Computed values

elementary step CCCH2O* + * → CCCHO* + H* on Ir(100) / RPBE//rev-vdW-DF2 (remark: not checked against measurements) / reaction energy E_rxn, non-interacting separate adsorbates: -0.27 eV